amorphous In-Ga-Zn oxide (In:Ga:Zn = 10:1:1)
functional: DD-PBE0
remark: a learned potential made the glass
high-frequency dielectric constant: 4.00

subsurface nitrogen occupying an interstitial position in Ta(110), 1.6 nitrogen atoms per nm², in the most stable of the sites lying up to 2.15 Å under the surface
functional: rev-vdW-DF2
lowest of the three vibrational frequencies of N (host atoms fixed): 472 cm^-1
frequency ν of the second stiffest of the three localized N modes with the host held fixed: 494 cm^-1
ν_max(N) (highest of 3 modes, fixed host): 720 cm^-1

D023 zirconium trialuminide (space group No. 139), D0_23 structure
functional: PBEsol
lattice parameter a: 3.9855 Å
length of lattice vector c: 17.174 Å
measured: a = 4.016, c = 17.32 Å (tetragonal)

the reaction TaNBr2* + H* → TaNBr* + HBr* on N-terminated ε-TaN(10-11)
functional: harmonic transition-state theory on RPBE//rev-vdW-DF2
remark: only an estimate, as no saddle converged
log10 of the forward rate constant in s⁻¹ at 200 °C, per site at unit coverages: -12.8
log10 of the forward rate constant in s⁻¹ at 300 °C, per site at unit coverages: -8.1
log10 of the forward rate constant in s⁻¹ at 400 °C, per site at unit coverages: -4.7

body-centered cubic molybdenum, Sc at a substitutional site
functional: RPBE
remark: the same calculation in PBEsol missed its lab check
trace of the relaxation volume tensor: 3.3 Å³
rate of change of formation energy with (110) in-plane biaxial tensile strain: -56 meV/%
∂E_form/∂ε for [100] uniaxial loading with free lateral relaxation, tensile strain positive: -25 meV/%

clean (111) facet of Pt, MoCl5 adsorbed on a full inhibitor layer of ethanol (bound by EtOH → C2H5O* + ½ H2; 4.2 per nm²), 1.67 nm² supercell
functional: optB88-vdW//r²SCAN+rVV10
remark: not checked against measurements; the reference layer relaxed to a lower form
molecular adsorption energy (negative if bound): -0.92 eV

clean (0001) facet of Ru, reaction CoCp(CO)2 → Co(C5H5)(CO)* + CO* (CoCp(CO)2 = dicarbonyl(cyclopentadienyl)cobalt) at a full inhibitor layer of acetylacetone (enol) (bound by Hacac → C5H7O2* + ½ H2; 2.5 per nm²), cell footprint 1.57 nm², gas pressure set to 10 Pa
functional: transition-state theory on optB88-vdW//r²SCAN+rVV10
remark: not checked against measurements; from a constrained structure, not a true saddle; its electronic state is in doubt; the inhibitors move aside, over an unknown barrier; the top may be a constrained point on the way into the layer; with estimated vibrations
common logarithm of the net per-site reaction rate in s⁻¹ at 150 °C, competition from other reactions ignored: -2.6
common logarithm of the net per-site reaction rate in s⁻¹ at 250 °C, competition from other reactions ignored: -2.3
common logarithm of the net per-site reaction rate in s⁻¹ at 350 °C, competition from other reactions ignored: -2.5

scandium ruthenium carbide (Sc3RuC4) (space group No. 71), r2SCAN-relaxed structure, a < b < c
functional: r²SCAN with spin–orbit coupling + Boltzmann transport with a constant mean free path
remark: the same calculation in r2SCAN missed its lab check; the lattice has imaginary phonons at 295 K in one or more functionals; the mean Hall coefficient's sign depends on the scattering that is assumed; so anisotropic that a polycrystal's value can lie far from the mean
Hall carrier density at 295 K from the absolute value of the average Hall coefficient: 2.65 ×10²² cm⁻³
ratio of Hall mobility to mean free path (in nm) at 295 K: 0.945 cm2/V·s

α-cristobalite SiO2(101) with 4.9 Q³ silanols/nm², C atom (in C6H15O3Si; bonded to 2 H, O and C; one of 3 alike) of the adsorbed product of the step O-H* + Si(OEt)4 → O-Si(OEt)3* + EtOH, areal coverage of 0.61 per square nanometer
functional: r²SCAN ΔSCF on r²SCAN+rVV10 geometries
remark: its lab check passed, but had no case like this; the product may have lower forms
C 1s core ionization energy (relative to the vacuum level of the surface with no adsorbate, calibrated using one experimental peak): 292.20 eV

uncovered (111) face of rhodium, surface Rh atom (bonded to 9 Rh, and to Al of the adsorbate; level with the adsorbate-free surface's top heavy atom) beside intact adsorbed AlMe2(OiPr), areal coverage of 1.01 per square nanometer
functional: PBEsol ΔSCF on r²SCAN+rVV10 geometries
remark: its lab check passed, but had no case like this; partly dissociated, with a bond stretched by over 18%; at best metastable, as a reacted form is lower
BE(Rh 3d5/2) relative to the Fermi edge with single-line experimental calibration: 306.77 eV
ΔE_B(Rh 3d5/2) relative to the substrate line: -0.44 eV

TiCl4/purge/Al(CH3)2Cl/purge/H2/purge thermal ALD cycle for TiAl on γ-TiAl(110) (Al-terminated), doses: 10 Pa for 2 s then 100 Pa for 10 s then 100 Pa for 10 s, with 5 s purges
functional: a mean-field microkinetic model on optB88-vdW//rev-vdW-DF2 (worse than guessing on published processes)
remark: this model missed its lab check; saturation is unsure, as dense layers rebuild the surface; no growth of TiAl, with solid TiC favoured; that may be false, as this functional puts deposition too far uphill; not yet steady
net Al gain per ALD cycle at a substrate temperature of 300 °C: 0.0078 atoms/nm²
net Ti gain per ALD cycle at a substrate temperature of 300 °C: 0.00 atoms/nm²

gas-phase reaction GaCl2(Me-amd) → GaCl2 + Me-amd, Me-amd: N,N'-dimethylacetamidinato
functional: PBE0-D3(BJ)
closest Ga···N distance to the leaving ligand in the undissociated reactant: 1.962 Å
maximum Ga–N bond distance to the dissociating ligand in the undissociated reactant: 1.965 Å
overall Wiberg-Mayer bond order between the leaving ligand and the rest of the complex: 1.08
Bader charge of the leaving ligand in the reactant: -0.47 e
non-ZPE-corrected dissociation energy to fragments in their unrelaxed geometries: 434 kJ mol⁻¹